Calculated properties

Task: estimate the GGA-PBEsol result for a (010) slab of C1 N2 Ta3 in Amm2, orthorhombic (18.3 Å film).
Answer: density of states N(E) averaged over approximately EF ± 0.2 eV 0.348 states/eV per atom

Q: What does GGA-PBEsol give for the (100) surface of FeSbAs in Pmn21 (4.5 Å film) (remark: doubtful)?
A: The density of states N(E) averaged over approximately EF ± 0.2 eV is 1.168 states/eV per atom.